First-principles data

Task: estimate the LAK on r2SCAN geometries result for an O atom (bonded to 1 In, 2 Ga and 1 Zn; 2.86 Å from the defect) at interstitial H (charge -1; as H on metal; nearest metals Ga at 1.6 Å, Ga at 3.3 Å, Zn at 3.5 Å, Zn at 3.5 Å and Ga at 3.6 Å) in amorphous InGaZnO4 of low density (4.75 g/cm³) (remark: such values missed their lab check; a learned potential made the glass; usually not the lowest form at this charge; includes a lasting rearrangement of the glass).
Answer: ¹⁷O quadrupole coupling constant (C_Q) 2.21 MHz